{"formula": "CHCHCH* + O* → CHCHC* + OH* on Rh(100)", "xc": "rev-vdW-DF2", "TS C···H distance (bond cleavage) [angstrom]": 1.37, "H-O bond length in the transition state (forming bond) [angstrom]": 1.23, "magnitude of the TS imaginary frequency with the slab atoms held fixed [cm^-1]": 1432, "Bader charge on the adsorbate in the transition state (net) [e]": -0.95, "ZPE difference between transition state and initial state [eV]": -0.12}
{"formula": "the reaction HCOOH* → COOH* + H* on Ru(10-15) precovered with 1.8 (EtCp) per nm²", "case": "1.69 nm² cell", "xc": "rev-vdW-DF2", "remark": "the saddle is mainly another motion than the bond's breaking", "TS C···H distance (bond cleavage) [angstrom]": 1.17, "magnitude of the TS imaginary frequency with the slab atoms held fixed [cm^-1]": 114, "Bader charge on the adsorbate in the transition state (net) [e]": -0.52, "ZPE difference between transition state and initial state [eV]": -0.05}
{"formula": "reaction IrCp(CO)2* → Ir(cyclo[CCHCHCHCH])(CO)2* + H* on Ir(111) precovered with 7.4 O per nm²", "case": "surface cell area 1.61 nm²", "xc": "rev-vdW-DF2", "remark": "the barrier may be far too high, as the path may not begin at the reactant's lowest pose", "TS C···H distance (bond cleavage) [angstrom]": 1.60, "magnitude of the TS imaginary frequency with the slab atoms held fixed [cm^-1]": 698, "Bader charge on the adsorbate in the transition state (net) [e]": -0.05, "ZPE difference between transition state and initial state [eV]": -0.23}
{"formula": "reaction Co(acac)3* → Co(CH3C(O)CHC(CH2)O)(acac)2* + H* on Si-terminated CoSi2(111) precovered with 5.4 Cl per nm²", "case": "1.49 nm² cell, acac: acetylacetonate", "xc": "rev-vdW-DF2", "TS C···H distance (bond cleavage) [angstrom]": 1.62, "magnitude of the TS imaginary frequency with the slab atoms held fixed [cm^-1]": 1239, "Bader charge on the adsorbate in the transition state (net) [e]": -1.33, "ZPE difference between transition state and initial state [eV]": -0.15}
{"formula": "CCHCHO* + O* → CCHCO* + OH* on Pt(111)", "xc": "rev-vdW-DF2", "TS C···H distance (bond cleavage) [angstrom]": 1.28, "H-O bond length in the transition state (forming bond) [angstrom]": 1.51, "magnitude of the TS imaginary frequency with the slab atoms held fixed [cm^-1]": 750, "Bader charge on the adsorbate in the transition state (net) [e]": -0.78, "ZPE difference between transition state and initial state [eV]": -0.17}